DFT results

When O1-CoO<sub>2</sub> (P-3m1, #164) is calculated with PBE+D3(BJ) (remark: doubtful: the pseudopotential, basis or grid may have caused an error), the density of states within about 0.2 eV of the Fermi energy is 0.815 states/eV per atom, the spin polarization P close to the Fermi level is -62.80 % and the largest on-site spin moment is 0.671 μB. We ran LDA on a neutral Te vacancy (site 1 of 4) in ZrMoTe4 (P21/m) (24-atom cell, from the pure elements) (remark: doubtful: it includes the strain energy of another functional's geometry) and found that its defect formation energy is 3.4 eV. We ran PBEsol on a neutral Mg monovacancy (V<sub>Mg</sub>) in MgIr<sub>2</sub>O<sub>4</sub> (Fd-3m, #227) (28 atoms per supercell) and found that its average outward displacement of the defect's nearest neighbors is 0.195 Å and its maximum host-atom displacement is 0.200 Å. We ran PBEsol on a sheet of CrNbS4 and found that its magnetic moment is 0.4 μB per atom. We ran PBE on Fe substituting for Co in CoSe (P-3m1) (1 in 18) (remark: doubtful) and found that its density of states within about 0.4 eV of the Fermi energy is 0.915 states/eV per atom. When a film with its surfaces parallel to the (110) planes of InPbTe<sub>2</sub> (t<sub>film</sub> ≈ 13 Å, surface ∥ parent {100}_cubic) is calculated with PBE, the workfunction is 4.3 eV. We ran PBEsol on a nanosheet of Pt<sub>3</sub>TeSe<sub>5</sub> (remark: doubtful) and found that its electron affinity χ is 4.1 eV. We ran PBE+D3(BJ) on SiO<sub>2</sub> (I-4, #82) and found that its computed bandgap energy is 5.6 eV. Measurements on SiO2 (phase not stated) find a band gap of 9.0 eV (300 K). We ran PBE on a neutral Cu monovacancy (V<sub>Cu</sub>) (12-fold site) in Cu<sub>2</sub>Cd<sub>5</sub> (P6<sub>3</sub>/mmc, #194) (28 atoms per supercell) and found that its density of states within about 0.4 eV of the Fermi energy is 0.278 states/eV per atom. When NbTi<sub>3</sub>O<sub>8</sub> (C2/m, #12) is calculated with MACE-MPA-0 (machine-learned potential), the volume is 11 Å³/atom. We ran PET-OMat-S (machine-learned potential) on NbW<sub>7</sub>C<sub>8</sub> (Fm-3m, #225) and found that its Poisson's ratio from the Hill-averaged bulk and shear moduli is 0.293, its longitudinal sound velocity v<sub>l</sub> (polycrystalline) is 6.550 km/s, its transverse acoustic velocity v<sub>T</sub> in polycrystalline form is 3.542 km/s and its Debye temperature (elastic) is 535.8 K. We ran PET-OMat-S (machine-learned potential) on a neutral Mg monovacancy (V<sub>Mg</sub>) (site 1 of 7) in LiMg<sub>14</sub>Zr (Amm2, #38) (32-atom cell, chemical potentials of the pure elements) and found that its defect formation energy is 0.8 eV. When the (100) LaSn<sub>2</sub> surface (Cmmm, #65) (9.1 Å thin film) is calculated with PET-OMAD-S (machine-learned potential), the E<sub>surf</sub> is 0.7 J m-2. We ran PBEsol on the (010) NaLiTi<sub>2</sub>O<sub>4</sub> surface (C2/m, #12) (4.4 Å thin film) and found that its workfunction is 2.5 eV. When the (10-11) GaAlO<sub>3</sub> surface (R-3, #148) (8.1 Å thin film) is calculated with PBE, the electron affinity χ is 4.6 eV. We ran PBE+D3(BJ) on a nanosheet of PbSn<sub>3</sub>O<sub>4</sub> (Amm2, #38) (layer count 1) (remark: doubtful) and found that its valence band maximum below the vacuum level is 5.3 eV. When Ge<sub>6</sub>Si (C2/m, #12) is calculated with PBE, the cell parameter a is 7.001 Å, the lattice constant b is 4.041 Å and the lattice parameter c is 23.18 Å. When a neutral Sn-on-Ca antisite in CaLaSn (P63/mmc) (36-atom cell, from the pure elements) is calculated with PET-OMat-S (machine-learned potential), the defect formation energy is 0.1 eV. When the (010) LuSc<sub>2</sub>N<sub>3</sub> surface (Immm, #71) (9.2 Å thin film) is calculated with LAK, the electron affinity χ is 3.0 eV. We ran PET-OMAD-S (machine-learned potential) on Ga<sub>7</sub>As<sub>3</sub>PSb<sub>3</sub> (P1, #1) and found that its volume is 25 Å³/atom. We ran vdW-DF-cx on Au substituting for Zn (Au<sub>Zn</sub>) (site 1 of 2) in CdZn<sub>2</sub>In<sub>2</sub>O<sub>6</sub> (R3m, #160) (1 in every 8 substituted) (remark: doubtful: it includes the strain energy of another functional's geometry) and found that its substitutional energy is 4.4 eV. When the (010) CoNiGe<sub>2</sub> surface (Pmn2<sub>1</sub>, #31) (15.8 Å thin film) is calculated with PBEsol, the E<sub>surf</sub> is 2.5 J m-2. We ran PBE on LaScAs<sub>2</sub>O<sub>8</sub> (I-4m2, #119) and found that its arithmetic mean of the Voigt and Reuss shear moduli is 39.27 GPa, its Hill-averaged Young's modulus is 105.4 GPa, its highest phonon frequency at q = 0 for the cell used in the calculation is 849.5 cm-1, its enthalpy of mixing ΔH<sub>mix</sub> from the I41/amd end members LaAsO<sub>4</sub> and ScAsO<sub>4</sub> is 63.39 meV/atom, its Poisson's ratio from the Hill-averaged bulk and shear moduli is 0.342 and its longitudinal sound velocity v<sub>l</sub> (polycrystalline) is 5.941 km/s. We ran PET-OMat-S (machine-learned potential) on the (11-20) surface of hexagonal FeTe (P63/mmc) (6.0 Å film) and found that its E<sub>surf</sub> is 0.6 J m-2.